| Compound | Space group | Case | Functional | Remark | Formation energy [eV/atom] |
|---|---|---|---|---|---|
| MoW2S4Te2 | Cm | sheet, number of layers: 1 | r2SCAN+D3(BJ) | - | -0.6 |
| Co6Ni5 | P-1 | - | MACE-MPA-0 (machine-learned potential) | - | 0.0 |
| Si2S3 | R-3 | - | rev-vdW-DF2 | - | -0.3 |
| SnGeSe2 | P21/m | sheet, number of layers: 1 | optB86b-vdW | doubtful: it includes the strain energy of another functional's geometry | -0.2 |